1. RhTi₂ (I4/mmm): DFT (PBE) net moment 0.00 μB per atom
2. RaCl2 (Fm-3m): DFT (PBE) calculated least direct gap 5.19 eV
3. Tl3ScF6 (P21/c): HSE06 hybrid DFT calculated least direct gap 5.14 eV
4. InKP₂ (P2₁): r²SCAN+rVV10 net moment 0.00 μB per atom
5. Cl₂NaTl (P6₃/mmc): r²SCAN+rVV10 density 4.72 g/cm³, energy above competing phases 35 meV/atom, cohesive energy 3.17 eV/atom
6. CsF₅Ti (Pnma): r2SCAN meta-GGA energy of formation -3.62 eV per atom
7. K₃LaSb₂ (I4̄2d): r²SCAN+rVV10 net moment 0.00 μB per atom
8. Br₃KMn (Pnma): r²SCAN+U+rVV10 density 3.95 g/cm³, energy above competing phases -18 meV/atom [lab value: density = 3.87 g/cm³ (NH4CdCl3 type, powder, X-ray)]